Computed values

According to DFT (LDA), germanium ditelluride [I-42d, no. 122] has a V/N of 31 Å^3/atom.
According to DFT-r2SCAN, Cs2Rb2HgBi2 [R-3m, no. 166] has a V/N of 55 Å^3/atom.